compound	symmetry	system	functional	lowest zone-center optical phonon frequency (negative if imaginary) [cm-1]
Lu10CuAu	I4/mmm	+1.2% uniaxial strain along [001]	PBEsol	43.67
Ru<sub>2</sub>PtIn	I4/mmm	-	PET-MAD-S 1.6 (machine-learned potential)	66.01